Computed values

PET-MAD-S 1.6 (machine-learned potential) run on GaAlPBi (space group Pmm2) (remark: without LO-TO splitting) finished: highest phonon wavenumber at q = 0 (without LO–TO splitting) = 381 cm-1
PBEsol run on Ti2WCu (space group P4/mmm) finished: heat of formation = -0.07 eV atom⁻¹
PBEsol run on TlK2RbBr4 (space group P2/m), lattice fixed to that of RbK2TlCl4 (remark: without LO-TO splitting) finished: highest phonon wavenumber at q = 0 (without LO–TO splitting) = 163 cm-1
PBEsol run on chalcopyrite ZnGeP2 (space group I-42d), +0.5% biaxial strain in the (110) plane finished: lowest ω_opt(Γ) (< 0 if imaginary) = 93.96 cm-1
EAM (force field) run on PtTa (space group Cmcm), -1.5% equibiaxial strain in (010) (remark: without LO-TO splitting) finished: highest phonon wavenumber at q = 0 (without LO–TO splitting) = 146 cm-1
TASK run on Ca2KCsSb2 (space group P4mm) (remark: doubtful) finished: hole eff. mass (directional harmonic avg.) = 3.481 mₑ
r2SCAN run on Mn3Nb2Sc (space group P4/mmm) (remark: doubtful: the run may have ended in a false, metastable or unconverged electronic or spin state) finished: lowest ω_opt(Γ) (< 0 if imaginary) = 94.34 cm-1
r2SCAN run on Co2CaSiSb (space group I4mm), (001) in-plane biaxial strain of +2.4%, no out-of-plane cell relaxation (remark: without LO-TO splitting) finished: highest phonon wavenumber at q = 0 (without LO–TO splitting) = 361 cm-1
HSE06 run on CaIrMnSi2 (space group I-4m2) finished: calculated energy band gap = 0.00 eV
PBEsol run on PtPdNi2Si2 (space group P4mm), +1.6% uniaxial strain along [001] finished: ab-plane electron-phonon resistivity at 300 K = 12.11 μΩ cm, c-axis ρ_e-ph at 300 K = 15.55 μΩ cm, electron-phonon interaction constant lambda = 0.135, conduction-electron mean free path at 300 K = 22.21 nm
MACE-MPA-0 (machine-learned potential) run on Sr2Pb3GeSb3As (space group Cm) finished: K_0 = 30 GPa
HSE06 run on Pd5Mn (space group P-62m) (remark: not the ground state; without LO-TO splitting) finished: highest phonon wavenumber at q = 0 (without LO–TO splitting) = 208 cm-1